First-principles data

* Cs2Cu2SnTe4 (space group C222): AM05 (remark: doubtful: it includes the strain energy of another functional's geometry) ΔEf -0.41 eV per atom